Calculated properties

| Crystal | Symmetry | System | Functional | Remark | Result |
|---|---|---|---|---|---|
| Fe3Co2 | P4/mmm | (110) face, 7.9-Å-thick slab | DFT-HSE06 | - | work function 4.74 eV |
| ordered HfS0.5Se1.5 | Pmn2_1 | - | GLLB-SC | - | hole mass (harmonic mean over directions) 0.325 m_e |
| Ni4Au2Sn7 | C2/m | - | DFT-PBEsol | - | bulk modulus 106 GPa |
| Ba4PbAt4 | - | thin film exposing the (001) face, approximately 11 Å thick, indexed in the ordered unit cell, with Br on the outermost At sites | TASK | - | electron affinity 0.76 eV |
| NiSiP2 | P3m1 | (11-20) surface, 6.9 Å film | r²SCAN+rVV10 | - | work function 5.38 eV |
| Y2SnC | P6_3/mmc | - | vdW-DF3-opt1 | - | calculated band gap 0.00 eV |
| LaY3Ni8 | Cm | - | r²SCAN+rVV10 | - | density of states within about 0.4 eV of the Fermi level 0.622 states/eV per atom |
| CuAlSTe | Cc | Bi_{Te}, on 1 of 8 sublattice sites | LDA+U | doubtful: the moment doesn't fit the electron count, so bands are partly filled on this k-mesh | net spin moment of the cell 0.865 μB; largest spin moment on one atom 0.214 μB |